Q: What does DFT (PBEsol) give for Lu2ScAlO6 [R3]?
A: The hole effective mass (harmonic mean over directions) is 2.232 m₀ and the energy difference ΔE with respect to the R3̄ arrangement having 73% dissimilar-atom pairs is 34.58 meV per atom.